Computed values

monoclinic CrMnSe<sub>4</sub> [P2/m] / r²SCAN+rVV10 / a-axis length 5.642 angstrom / b lattice parameter 3.553 angstrom / unit cell dimension c 6.141 angstrom / mass density 5.704 g/cm³ / mean nearest-neighbor separation 2.479 angstrom / conventional-cell β 90.20 degrees
monoclinic Hf<sub>2</sub>Pt<sub>2</sub>Se<sub>5</sub>Te<sub>3</sub> [Pm] / r²SCAN+D3(BJ) / a-axis length 6.294 angstrom / b lattice parameter 3.807 angstrom / unit cell dimension c 12.57 angstrom
α-NaO<sub>3</sub>V [C2/c], Li substitutional on Na (Li<sub>Na</sub>) (site 2 of 2), 1 out of 8 / DFT-r2SCAN / a-axis length 10.44 angstrom / b lattice parameter 9.548 angstrom / unit cell dimension c 5.842 angstrom / average distance from the impurity site to the 6 nearest atoms 2.376 angstrom / ΔV<sub>atom</sub>/V<sub>atom</sub> -1.087 %
Heusler Fe<sub>2</sub>MnSi, In substitutional on Si (In<sub>Si</sub>), 1 out of 8 / DFT-r2SCAN (remark: doubtful: the run may have ended in a false, metastable or unconverged electronic or spin state) / a-axis length 5.687 angstrom / average distance from the impurity site to the 8 nearest atoms 2.605 angstrom / ΔV<sub>atom</sub>/V<sub>atom</sub> 7.709 %
tetragonal CuNi<sub>3</sub> [P4/mmm], Fe substitutional on Cu (Fe<sub>Cu</sub>), 1 out of 8 / DFT-PBEsol / a-axis length 2.468 angstrom / unit cell dimension c 6.958 angstrom / average distance from the impurity site to the 12 nearest atoms 2.477 angstrom / ΔV<sub>atom</sub>/V<sub>atom</sub> -0.004 %
orthorhombic FeLaSi<sub>2</sub> [Cmcm], As substitutional on Si (As<sub>Si</sub>) (5-fold site), 1 out of 16 / DFT-r2SCAN / a-axis length 4.158 angstrom / b lattice parameter 17.25 angstrom / unit cell dimension c 4.037 angstrom / average distance from the impurity site to the 5 nearest atoms 2.391 angstrom / ΔV<sub>atom</sub>/V<sub>atom</sub> 0.362 %
chalcopyrite GeP<sub>2</sub>Zn, Au substitutional on Ge (Au<sub>Ge</sub>), 1 out of 8 / DFT-r2SCAN / a-axis length 5.460 angstrom / unit cell dimension c 10.71 angstrom / average distance from the impurity site to the 4 nearest atoms 2.387 angstrom / ΔV<sub>atom</sub>/V<sub>atom</sub> 0.243 %
tetragonal Ag<sub>2</sub>BeSe<sub>4</sub>Si [I-4] / DFT-HSE06 / a-axis length 5.908 angstrom / unit cell dimension c 10.28 angstrom
cubic AlCr<sub>4</sub>Te<sub>8</sub> [F-43m] / DFT-r2SCAN / a-axis length 11.32 angstrom / mass density 5.748 g/cm³ / mean nearest-neighbor separation 2.673 angstrom / min. internuclear distance 2.636 angstrom
monoclinic Au<sub>3</sub>O<sub>4</sub> [P2<sub>1</sub>/c], Ag substitutional on Au (Ag<sub>Au</sub>) (site 2 of 2), 1 out of 12 / DFT-r2SCAN / a-axis length 3.940 angstrom / b lattice parameter 9.059 angstrom / unit cell dimension c 5.708 angstrom / average distance from the impurity site to the 4 nearest atoms 2.227 angstrom / ΔV<sub>atom</sub>/V<sub>atom</sub> -0.613 %
monoclinic AlAs<sub>3</sub>In<sub>4</sub>P<sub>2</sub> [Cm] / DFT-r2SCAN / a-axis length 7.270 angstrom / b lattice parameter 4.197 angstrom / unit cell dimension c 17.35 angstrom
monoclinic O<sub>2</sub>Si [P2<sub>1</sub>/c] / DFT-r2SCAN / a-axis length 8.834 angstrom / b lattice parameter 7.894 angstrom / unit cell dimension c 8.835 angstrom / conventional-cell β 90.26 degrees